First-principles data

Calculations on Mg2Ni5AlB2 [P4/mbm] with r²SCAN yield a ρλ along the worst axis of 19.0 ×10⁻¹⁶ Ω m² and a spin polarization of the current of 2 %.

Calculations on Ba2Pd2Ga3 [C2/m] with r²SCAN yield a ρλ along the worst axis of 26.0 ×10⁻¹⁶ Ω m².

Calculations on Mg4IrPt3 [P4/mmm] with r²SCAN yield a ρλ along the worst axis of 18.0 ×10⁻¹⁶ Ω m².

Calculations on YScMo2 [P4mm] with r²SCAN yield a ρλ along the worst axis of 17.8 ×10⁻¹⁶ Ω m².

With r²SCAN, we obtain for Sr2InSn2 [C2/m] a ρλ along the worst axis of 95.4 ×10⁻¹⁶ Ω m².

Calculations on BiMn7O12 [C2/m] with r²SCAN+U yield a ρλ along the worst axis of 62.0 ×10⁻¹⁶ Ω m² and a spin polarization of the current of 100 %.

With r²SCAN, we obtain for La5Co2Zn2 [Cmce] a ρλ along the worst axis of 31.3 ×10⁻¹⁶ Ω m².

With r²SCAN, we obtain for ZrCrB4 [Pbam] a ρλ along the worst axis of 35.7 ×10⁻¹⁶ Ω m².